Simulation summary

Ca6GaBiO2 in Fm-3m; r²SCAN; formation enthalpy: -1.7 eV/atom
Cs3As2I9 in P-3m1; HSE; theoretical band-gap energy: 1.9 eV
ReMnRh2 in P4/mmm; r²SCAN; formation enthalpy: -0.3 eV/atom
Si grown at 1200 °C and doped with Ga to 10^20.45 cm⁻³; HSE (25% exact exchange in Si, 33% in Ge) defect energies with mass action; log10 p (cm^-3): 20.45
L10 CuAu; r²SCAN; net spin moment: 0.0 μB/atom
Ba3ScTe2Se3 in P6_3/mcm; r2SCAN+rVV10; net spin moment: 0.0 μB/atom
H–Si–Si(CH2)–H dimers; GGA-PBE; strain and steric energy: 1.19 eV per dimer; ionization energy E_I: 4.52 eV
InAsO4 in I41/a, (001) surface; r2SCAN+rVV10; surface energy σ: 0.9 J/m^2